Within HSEsol, the (110) surface of VW$_{3}$Cr$_{4}$ (P4/mmm) (10.5 Å film) is found to have a work function of 4.9 eV.